DFT results

[DFT-PBEsol] CaY2InN (space group P4/mmm): density of states within about 0.2 eV of the Fermi energy = 0.232 states/eV per atom, G_VRH = 63.93 GPa, Young's modulus E in the Hill approximation = 151.9 GPa, stiffness matrix element C11 = 170.2 GPa, stiffness matrix element C12 = 50.48 GPa, stiffness matrix element C13 = 37.18 GPa